Task: estimate the r2SCAN + spin-orbit coupling result for holes in Cu2ZnSiSe4 (Pmn21) (remark: The undoped crystal's own electrons and holes change the coefficient by 10 μV/K or more up to 10¹⁸ per cm³ at 900 K, and the second set's often at heavier doping and lower temperature too. Those values hang on the gap, and on giving electrons and holes the same relaxation time. r2SCAN usually makes a gap too narrow. HSE06 gives these bands a gap of 1.64 eV).
Answer: maximum PF/τ at 300 K with a Seebeck coefficient of at least 100 μV/K in magnitude 4.6 ×10¹⁰ W/(m K² s)

Q: What does r2SCAN meta-GGA give for BaY$_{2}$Si$_{2}$O$_{7}$F$_{2}$ (No. 2)?
A: The ω$_{max}$ is 1079 cm⁻¹, the highest zone-centre LO frequency is 1079 cm⁻¹, the mean vibrational frequency is 400 cm⁻¹, the Debye temperature from the mean phonon frequency is 767 K, the largest phonon DOS gap is 135 cm⁻¹ and the phonon zero-point energy E$_{ZP}$ is 74.3 meV/atom.